TaNbTe2Se2, sheet
functional: DFT-PBE
average nearest-neighbor distance ⟨d_NN⟩: 2.677 angstrom
out-of-plane distance between the outermost atoms: 3.647 angstrom
length of lattice vector a: 3.572 angstrom
b: 6.244 angstrom
mean bond length between the Te site and its 3 nearest neighbours: 2.824 angstrom

NiAs-type PdSb
functional: DFT-PBEsol
average nearest-neighbor distance ⟨d_NN⟩: 2.739 angstrom
length of lattice vector a: 4.084 angstrom
length of lattice vector c: 5.576 angstrom
mean bond length between the Sb site and its 6 nearest neighbours: 2.739 angstrom
experiment: a = 4.076, c = 5.594 Å (hP4, X-ray diffraction)

rhombohedral InScN2 [R-3m, no. 166], +2.4% equibiaxial strain in (0001), other strain components zero
functional: DFT-PBEsol
average nearest-neighbor distance ⟨d_NN⟩: 2.301 angstrom
shortest N–X distance (X in the first shell): 2.281 angstrom
largest N–ligand distance in the first coordination shell: 2.359 angstrom

Al2SeS, sheet
functional: DFT-PBE
average nearest-neighbor distance ⟨d_NN⟩: 2.376 angstrom
out-of-plane distance between the outermost atoms: 3.391 angstrom
length of lattice vector a: 3.700 angstrom
b: 9.968 angstrom
mean bond length between the Al site and its 4 nearest neighbours: 2.452 angstrom

AlV2C MAX phase, +2% equibiaxial strain in (0001), other strain components zero
functional: DFT (r2SCAN)
average nearest-neighbor distance ⟨d_NN⟩: 2.211 angstrom
shortest Al–X distance (X in the first shell): 2.758 angstrom
largest Al–ligand distance in the first coordination shell: 2.945 angstrom

CoAgCuPd [P3m1], +2.4% biaxial strain in the (0001) plane, other dimensions held
functional: DFT-PBEsol
average nearest-neighbor distance ⟨d_NN⟩: 2.538 angstrom
shortest Co–X distance (X in the first shell): 2.448 angstrom
largest Co–ligand distance in the first coordination shell: 2.717 angstrom

BPO4 [P1], -3% biaxial strain in the (001) plane, other dimensions held
functional: DFT-PBEsol
average nearest-neighbor distance ⟨d_NN⟩: 1.458 angstrom
shortest O–X distance (X in the first shell): 1.337 angstrom
largest O–ligand distance in the first coordination shell: 1.650 angstrom

Ni2In-type InCu2, in the Ni2In lattice
functional: DFT-PBEsol
average nearest-neighbor distance ⟨d_NN⟩: 2.497 angstrom
average first-shell bond length around the Cu site: 2.704 angstrom

orthorhombic TiZrBa2O6 [Pmm2, no. 25], -3% equibiaxial strain in (001), other strain components zero
functional: DFT-PBEsol
average nearest-neighbor distance ⟨d_NN⟩: 2.098 angstrom
shortest Ti–X distance (X in the first shell): 1.832 angstrom
largest Ti–ligand distance in the first coordination shell: 1.996 angstrom

monoclinic Al2Ga4PAs5 [Cm, no. 8], +3% equibiaxial strain in (100), other strain components zero
functional: DFT-PBEsol
average nearest-neighbor distance ⟨d_NN⟩: 2.458 angstrom
shortest Al–X distance (X in the first shell): 2.401 angstrom
largest Al–ligand distance in the first coordination shell: 2.511 angstrom

tetragonal In2PSb [P4/mmm, no. 123], in the In2AsSb lattice
functional: DFT-PBEsol
average nearest-neighbor distance ⟨d_NN⟩: 2.922 angstrom
mean bond length between the P site and its 6 nearest neighbours: 2.931 angstrom

monoclinic Sn3Cu2Au [Cm, no. 8], +1.5% equibiaxial strain in (001), other strain components zero
functional: DFT (r2SCAN)
average nearest-neighbor distance ⟨d_NN⟩: 2.637 angstrom
shortest Cu–X distance (X in the first shell): 2.521 angstrom
largest Cu–ligand distance in the first coordination shell: 2.897 angstrom

rhombohedral ZrSi2N4 [R3m, no. 160], in the GeSi2N4 lattice
functional: DFT-PBEsol
average nearest-neighbor distance ⟨d_NN⟩: 1.801 angstrom
average first-shell bond length around the Zr site: 1.995 angstrom

Y2ScGaN4 [R3m], on the lattice of Y2ScInN4
functional: DFT-PBEsol
average nearest-neighbor distance ⟨d_NN⟩: 2.332 angstrom
mean bond length between the Ga site and its 6 nearest neighbours: 2.277 angstrom

TiZr2O6 [P-3m1], on the lattice of HfZr2O6
functional: DFT-PBE
average nearest-neighbor distance ⟨d_NN⟩: 2.160 angstrom
mean bond length between the Ti site and its 8 nearest neighbours: 2.154 angstrom

Sn3In2O6 [I4/mmm], on the lattice of Pb3In2O6
functional: DFT (r2SCAN)
average nearest-neighbor distance ⟨d_NN⟩: 2.156 angstrom
average first-shell bond length around the Sn site: 2.534 angstrom

trigonal Re2SSeTe2 [P3m1, no. 156], in the W2SSeTe2 lattice
functional: rev-vdW-DF2
average nearest-neighbor distance ⟨d_NN⟩: 2.583 angstrom
mean bond length between the Re site and its 6 nearest neighbours: 2.597 angstrom

orthorhombic TiLi2O3 [Immm, no. 71], applied [001]–[100] shear of +3.38%
functional: DFT-PBEsol
average nearest-neighbor distance ⟨d_NN⟩: 1.967 angstrom
shortest O–X distance (X in the first shell): 1.956 angstrom
largest O–ligand distance in the first coordination shell: 2.252 angstrom

rhombohedral SbI3, +3% equibiaxial strain in (0001), other strain components zero
functional: PBE+D3(BJ)
average nearest-neighbor distance ⟨d_NN⟩: 3.019 angstrom
shortest Sb–X distance (X in the first shell): 3.019 angstrom
largest Sb–ligand distance in the first coordination shell: 3.080 angstrom

cubic AgLi [Pm-3m, no. 221], in the LiIn lattice
functional: DFT-PBEsol
average nearest-neighbor distance ⟨d_NN⟩: 2.892 angstrom
mean bond length between the Ag site and its 8 nearest neighbours: 2.892 angstrom

rhombohedral Mo2Zr3N5 [R-3m, no. 166], -1.5% equibiaxial strain in (0001), other strain components zero
functional: DFT-PBEsol
average nearest-neighbor distance ⟨d_NN⟩: 2.190 angstrom
shortest Mo–X distance (X in the first shell): 2.170 angstrom
largest Mo–ligand distance in the first coordination shell: 2.170 angstrom

trigonal GeBiSb3Te7 [P3m1, no. 156], -3.6% equibiaxial strain in (0001), other strain components zero
functional: rev-vdW-DF2
average nearest-neighbor distance ⟨d_NN⟩: 2.992 angstrom
shortest Ge–X distance (X in the first shell): 2.935 angstrom
largest Ge–ligand distance in the first coordination shell: 2.937 angstrom

monoclinic SnGeF8 [C2/m, no. 12], +2% strain along the [010] axis, no transverse cell relaxation
functional: PBE+D3(BJ)
average nearest-neighbor distance ⟨d_NN⟩: 1.865 angstrom
shortest Sn–X distance (X in the first shell): 1.892 angstrom
largest Sn–ligand distance in the first coordination shell: 2.086 angstrom

rhombohedral ScAgO2 [R-3m, no. 166], in the KScO2 lattice
functional: DFT (LDA)
average nearest-neighbor distance ⟨d_NN⟩: 2.253 angstrom
mean bond length between the Ag site and its 6 nearest neighbours: 2.650 angstrom

orthorhombic PtFeGd [Imma, no. 74], +2.4% equibiaxial strain in (001), other strain components zero
functional: DFT-PBE
average nearest-neighbor distance ⟨d_NN⟩: 2.801 angstrom
shortest Gd–X distance (X in the first shell): 3.091 angstrom
largest Gd–ligand distance in the first coordination shell: 3.380 angstrom

Zn2PBr, free-standing 2D crystal, uniaxially strained by +1.5% along a shortest lattice vector, transverse dimensions unchanged
functional: DFT-PBEsol
average nearest-neighbor distance ⟨d_NN⟩: 2.355 angstrom
out-of-plane distance between the outermost atoms: 3.606 angstrom
shortest P–X distance (X in the first shell): 2.250 angstrom
largest P–ligand distance in the first coordination shell: 2.305 angstrom

CoPtPdRu [Pmmm], on the lattice of CoPtPdNi
functional: DFT-PBE
average nearest-neighbor distance ⟨d_NN⟩: 2.637 angstrom
mean bond length between the Ru site and its 12 nearest neighbours: 2.667 angstrom

Pd2TeSeS2, free-standing 2D crystal, biaxial strain ε_∥ = -1%
functional: DFT-PBE
average nearest-neighbor distance ⟨d_NN⟩: 2.340 angstrom
out-of-plane distance between the outermost atoms: 1.663 angstrom
shortest Se–X distance (X in the first shell): 2.285 angstrom
largest Se–ligand distance in the first coordination shell: 2.455 angstrom

VS2, free-standing 2D crystal, biaxial strain ε_∥ = +2.4%
functional: DFT-PBEsol
average nearest-neighbor distance ⟨d_NN⟩: 2.348 angstrom
out-of-plane distance between the outermost atoms: 2.895 angstrom
shortest V–X distance (X in the first shell): 2.348 angstrom
largest V–ligand distance in the first coordination shell: 2.348 angstrom

TiVO4 [Cmmm], +3% biaxial strain in the (001) plane, other dimensions held
functional: DFT-PBE
average nearest-neighbor distance ⟨d_NN⟩: 1.945 angstrom
shortest O–X distance (X in the first shell): 1.935 angstrom
largest O–ligand distance in the first coordination shell: 2.109 angstrom

rhombohedral NbTaNa2O6 [R3, no. 146], +2% equibiaxial strain in (0001), other strain components zero
functional: DFT-PBE
average nearest-neighbor distance ⟨d_NN⟩: 2.024 angstrom
shortest Nb–X distance (X in the first shell): 1.917 angstrom
largest Nb–ligand distance in the first coordination shell: 2.155 angstrom

hexagonal BN [P-6m2, no. 187], applied [1-100]–[0001] shear of +1.5%
functional: rev-vdW-DF2
average nearest-neighbor distance ⟨d_NN⟩: 1.450 angstrom
shortest B–X distance (X in the first shell): 1.450 angstrom
largest B–ligand distance in the first coordination shell: 1.450 angstrom